{"formula": "K6MgO4", "sg": "P63mc", "xc": "DFT (r2SCAN)", "calculated least direct gap [eV]": 2.25}
{"formula": "Cd2B3O6", "sg": "I-43m", "xc": "DFT (r2SCAN)", "calculated least direct gap [eV]": 3.88}
{"formula": "copper thiophosphate", "sg": "P4̄3m, #215", "xc": "hybrid DFT (HSE06)", "calculated least direct gap [eV]": 1.34}
{"formula": "BaCu4S3", "sg": "P4/mmm", "xc": "hybrid DFT (HSE06)", "calculated least direct gap [eV]": 1.04}